With DFT (PBEsol), we obtain for hexagonal RuSi in P6$_{3}$/mmc, No. 194 (started as wurtzite) a ΔE (vs. P213 phase) of 705.2 meV per atom. With DFT (r2SCAN), we obtain for CsCl-type CoSi (remark: doubtful: it includes the strain energy of another functional's geometry) a ΔE (vs. P213 phase) of 154.2 meV per atom. With DFT (PBEsol), we obtain for NiSi in P63/mmc (started as NiAs type) (remark: doubtful: it includes the strain energy of another functional's geometry) a ΔE (vs. P213 phase) of 16.43 meV per atom.